DFT results

Crystal & Symmetry & Case & Functional & Remark & Result \\
\hline
amorphous In-Zn-O with In:Zn = 1:3 & - & O atom (bonded to 1 In and 3 Zn; 2.91 Å from the defect) at an O vacancy holding two H (charge +2; as one H on metal and a hydroxyl; the missing O was bonded to 1 In and 3 Zn; nearest metals Zn at 1.9 Å, Zn at 1.9 Å, In at 2.4 Å, Zn at 2.5 Å and Zn at 3.0 Å) & r2SCAN & such values missed their lab check; a learned potential made the glass & ¹⁷O C_Q -1.33 MHz; quadrupole asymmetry parameter η 0.74 \\
toluene adsorbed on α-cristobalite SiO2(101) with 4.9 single silanols per nm² & - & coverage 0.61 per nm², intact & rev-vdW-DF2//r2SCAN+rVV10 & the same calculation in r2SCAN+rVV10 missed its lab check & E$_{ads}$ (negative for stable adsorption) -0.57 eV \\
ZrO$_2$:Be (Pca2₁, 3.12% cation-site substitution, 1.56% of O sites vacant for charge balance) & - & (001) film at +2% biaxial strain, one quasi-random Zr31BeO63 cell & r2SCAN & not checked against measurements & a 5.391 Å; cell parameter b 5.191 Å; cell length c 5.040 Å \\
amorphous In-Ga-O with In:Ga = 3:1 & - & O atom (of a hydroxyl; neighbours In at 2.15 Å (which has 6 O), In at 2.19 Å (5 O); H at 0.972 Å; 0.97 Å from the defect) at interstitial H (charge -1; as a hydroxyl; nearest metals In at 2.6 Å, In at 2.6 Å, In at 3.2 Å, Ga at 3.2 Å and In at 3.3 Å) & r2SCAN ΔSCF & a learned potential made the glass; it may ionize in a larger cell; metals trap two of the electrons, and in HSE06 such forms are almost never as stable as charge +1; without the cell's charged background, about 0.2 eV higher per unit of positive charge & O 1s core-level binding energy shift relative to the O average in the defect-free film 0.94 eV \\
Ge & Fd$\bar{3}$m, #227 & Ge interstitial at the 90° Shockley partial dislocation, Burgers vector 1/6⟨112⟩, line along ⟨110⟩, glide plane (111), core structure: glide set, with the double-period reconstruction, one defect per 16.1 Å of line & r2SCAN & this method missed its lab check in Si & defect–dislocation binding energy at E$_F$ = E$_V$ + 0.02 eV, positive for attraction 1.89 eV; defect–dislocation binding energy at E$_F$ = E$_V$ + 0.24 eV, positive for attraction 2.21 eV \\
vapor-phase elimination of atomic H from GeH$_3$F to give GeH$_2$F & - & - & CCSD(T)//ωB97X-D3(BJ) & not checked against measurements & bond dissociation energy D_0 3.63 eV \\
low-density amorphous structure of InGaZnO$_4$ at 5.24 grams per cubic centimetre & - & O atom (bonded to 1 In, 1 Ga and 1 Zn at 1.81 to 2.06 Å), defect-free, quenched sample 6 & r2SCAN & such values missed their lab check; a learned potential made the glass & ¹⁷O C_Q 4.45 MHz; quadrupole asymmetry parameter η 0.59 \\
amorphous In-Ga oxide (In:Ga = 2:1) & - & O atom (bonded to 3 In at 1.99 to 2.08 Å), defect-free, quenched sample 1 & r2SCAN with semicore states & such values missed their lab check; a learned potential made the glass & ¹⁷O C_Q 5.07 MHz \\
a-InGaZnO (In:Ga:Zn = 3:1:2) & - & O atom (bonded to 2 In and 2 Zn; 3.18 Å from the defect) at an O vacancy holding one H (charge -1; as H on metal; the missing O was bonded to 3 In and 1 Zn; nearest metals Zn at 1.7 Å, In at 2.1 Å, In at 2.4 Å, In at 2.5 Å and In at 3.5 Å) & HSE06 on r2SCAN geometries & such values missed their lab check; a learned potential made the glass; it may ionize in a larger cell; metals trap two of the electrons, and in HSE06 such forms are almost never as stable as charge +1; the sign means little, as η is near 1 & ¹⁷O C_Q 1.63 MHz \\
gas-phase reaction CF → C + F & - & - & PBE0-D3(BJ) & - & ΔH$_{diss}$(298 K) of the bond 557.4 kJ mol⁻¹; ΔS$_{rxn}$ at 298 K and 1 bar 104 J/(mol K) \\
gas-phase dissociative ionization e⁻ + SiMe3(NHtBu) → SiMe2(NHtBu) + CH3⁺ + 2 e⁻ & - & - & B2GP-PLYP-D3(BJ)//ωB97X-D3(BJ) & not checked against measurements & reaction threshold energy from thermochemistry at 0 K 13.56 eV \\
otherwise H-covered Si(001)-2×1 & - & reaction SnCl4(g) → SnCl3* + Cl* (dissociative adsorption) at neighbouring atoms of two dimers in one row (bare Ge and bare Ge), 2.36 nm² cell & r2SCAN+rVV10 & - & ZPE(product) − ZPE(separated reactants) 0.03 eV \\